Task: estimate the RPBE on r2SCAN geometries result for vacancy-mediated potassium diffusion in HfB₂ (hafnium diboride) [P6/mmm] (on Hf's site, paired with a vacancy of Hf) (remark: not checked against measurements; activation energies built on it missed their lab check).
Answer: migration barrier (within the (001) plane) 5.26 eV, upper bound on the migration barrier (in all three dimensions) 8.29 eV and top of the highest hop in which the guest moves (above the lowest guest-vacancy pair) 1.95 eV

Q: What does PBEsol ΔSCF on HSE06 geometries give for an added F atom (bonded to 2 Ga at 1.92 to 1.94 Å with an angle of 141°; 2.2 Å into the GaN from the interface at the Ga face (0001) of GaN) at an N vacancy with added F (charge 0; 2.2 Å into the GaN from the interface at the Ga face (0001) of GaN) in a stack of pseudomorphic Al₀.₂₅Ga₀.₇₅N/GaN(0001) (remark: atoms' shifts narrowly missed their lab check; one small model of the interface; the alloy is an ordered stand-in)?
A: The core-level F 1s binding energy (from the valence band maximum of GaN, calibrated to one measured line) is 684.19 eV.

Task: estimate the HSE06 result for Rh on Al's site in YAG (Y3Al5O12) [Ia-3d] (on the 16a site with 6 O neighbours at a mean 1.92 Å, with the pure elements as reservoirs) (remark: a hybrid suits this metal reservoir poorly; not checked against measurements).
Answer: formation energy with Fermi level in mid gap 5.78 eV, most stable charge with Fermi level in mid gap 0.00 e, formation energy with Fermi level at valence band top (charge +2) 3.41 eV, formation energy with Fermi level at valence band top (charge +1) 3.96 eV, formation energy with Fermi level at valence band top (charge 0) 5.78 eV and formation energy with Fermi level at valence band top (charge -1) 10.71 eV

Q: What does HSE06 give for O-vacancy defect in a-In-W-Zn-O of metal composition In:W:Zn = 3:1:2 (atomic) (mean over sites) (remark: a learned potential made the glass; not checked against measurements; the RPA puts such levels lower in energy; single trapped electrons weren't searched, and may be lower in hybrids; at some sites another trap is over 1 eV lower)?
A: The transition level below conduction band (+2/0, with both charges kept at one site) is 0.45 eV.

Q: What does r²SCAN give for a self-supporting film (orientation (100), thickness 1.12 nm) of PdSi (palladium monosilicide) [Pnma] (16 atomic layers, both faces Si-terminated and cut 0.97 Å above the next Pd layer) (remark: not checked against measurements)?
A: The excess energy over the bulk crystal (0 K) is 0.273 eV/atom and the excess energy per nominal surface area (0 K) is 1.65 J/m².

Q: What does HSE06 give for the O_C defect in cubic diamond (carbon) (net spin 0 μB at charge +2 and 1 μB at charge +1) (remark: such energies were too low in their lab check)?
A: The vertical emission energy if radiative (electron capture at charge +2) is 4.13 eV and the vertical photoionization energy (hole release from charge +2) is 1.17 eV.

Task: estimate the r2SCAN on r2SCAN+rVV10 geometries result for a C atom (in a molecule with no bond to the surface; bonded to H and 2 C; one of 5 alike) of intact adsorbed benzaldehyde on OH/H-terminated Si(100)-(2×1) (one of each per dimer, all OH on the same side of the dimer row) (coverage 0.85 per nm²) (remark: the surface is metastable, as it has a lower form; at best metastable, as a reacted form is lower).
Answer: Bader charge of C (ground state) 0.08 e and range of the initial-state C 1s shifts over the like atoms (highest less lowest) 0.27 eV

Q: What does r²SCAN give for polar o-Hf₀.₂₅Zr₀.₇₅O₂ with 6.25% of the cations replaced by Ti (stress-free, one quasi-random Zr23Hf7Ti2O64 cell, uniform polarization reversal with the polar and spacer layers swapping roles) (remark: not checked against measurements)?
A: The energy of the reversed state relative to the start, with the dopants left in place is 0.5 meV per formula unit and the spontaneous polarization (half the charge switched along c) is 49.4 μC/cm².

Q: What does HSE06 give for the P_Ge defect in Ge₄SeS₃ [P-1] (an ordered alloy, on the 2i site with 2 S + 1 Se neighbours at a mean 2.47 Å, with the pure elements as reservoirs) (remark: not checked against measurements)?
A: The formation energy with Fermi level in mid gap is 1.03 eV, the most stable charge with Fermi level in mid gap is 1 e, the formation energy with Fermi level at valence band top (charge +1) is 0.21 eV and the formation energy with Fermi level at valence band top (charge -1) is 2.30 eV.

Task: estimate the RPBE//rev-vdW-DF2 result for the reaction CH3CH2CH3* → CH3CHCH3* + H* on W(110) (remark: not checked against measurements).
Answer: reaction energy (each species adsorbed separately) -0.04 eV

Q: What does PBEsol on r2SCAN geometries give for the Ga_Ir defect in IrO₂ (iridium(IV) oxide) [P4₂/mnm] (rich limits set by the pure elements or spontaneous vacancies, ignoring other compounds) (remark: not checked against measurements)?
A: The solution energy (Ir-rich, Ga from bulk Ga) is -2.65 eV and the solution energy (O-rich, Ga from bulk Ga) is -5.30 eV.

Task: estimate the HSE06 result for a normal Si–Si bond plus 2 extra F atoms near the interface of SiO₂ with Si₀.₇₅Ge₀.₂₅(001) pseudomorphically strained to Si (1.5 Å into the Si0.75Ge0.25 from interface 1) (remark: one site in one model; includes a wider rearrangement of the stack; its depth differs with its charge; not checked against measurements).
Answer: passivation reaction energy (negative if exothermic) exchanging atoms with F2 molecules (Fermi level at mid-gap of Si0.75Ge0.25) -7.36 eV and passivation reaction energy (negative if exothermic) from 2 HF, releasing H2 (Fermi level at mid-gap of Si0.75Ge0.25) -1.55 eV

Q: What does optB88-vdW//rev-vdW-DF2 give for the rearrangement cyclo[C(CH₃)N(CH₃)SiHN(CH₃)]* → SiHN(C(CH₃)(NCH₃))(CH₃)* on Co (0001) (remark: the same calculation in rev-vdW-DF2 missed its lab check; DFT didn't follow the whole path)?
A: The activation barrier from the adsorbed reactant is 0.27 eV.

Task: estimate the HSE06 on r2SCAN+rVV10 geometries result for P42/nmc-phase Hf₀.₅Zr₀.₅O₂ with 6.25% La cation substitution, charge-compensated by vacancies on 1.56% of O sites, plus uncompensated vacancies on another 1.56% of O sites (stress-free, one quasi-random Hf15Zr15La2O62 cell) (remark: the same calculation in r2SCAN+rVV10 missed its lab check; the tetragonal cell is distorted, and is tetragonal only on average).
Answer: energy relative to the polar Pca21 phase 11.4 meV per formula unit

Q: What does rev-vdW-DF2 give for the SiH₃CH₃* → SiH₂CH₃* + H* step on RhSi(011) with Si termination, MnP prototype, axes b < a < c, and 20.2 Rh per nm² preadsorbed (1.58 nm² cell) (remark: this method missed its lab check on clean surfaces' barriers; it may split as it lands; the saddle has no imaginary mode on a rigid slab; the saddle is mainly another motion than the bond's breaking; further bonds break past the saddle)?
A: The activation barrier from the adsorbed reactant is 0.01 eV.

Task: estimate the binary-encounter-Bethe (BEB) theory on G0W0 levels//ωB97X-D3(BJ) result for gaseous Ga(SMe)3 (name: tris(methanethiolato)gallium) (remark: this method missed its lab check).
Answer: peak total electron-impact ionization cross section 24.5 Å²